Calculated properties

1. rock salt zirconium(III) nitride, Nb_{Zr} center, 12.5% Nb substitution: DFT (PBE) N(E) within ~0.4 eV of EF 0.345 states/eV per atom
2. SrAl4 (space group I4/mmm, tetragonal): AM05 N(E) within ~0.4 eV of EF 0.295 states/eV per atom
3. zinc-blende GaBi (space group F-43m), Sn substituting for Bi, 1 in 16: DFT (r2SCAN) N(E) within ~0.4 eV of EF 0.172 states/eV per atom
4. TiTaGe2Si2 (space group C2, monoclinic), In_{Si} center (10-fold site), 8.33% In substitution: DFT (r2SCAN) N(E) within ~0.4 eV of EF 0.289 states/eV per atom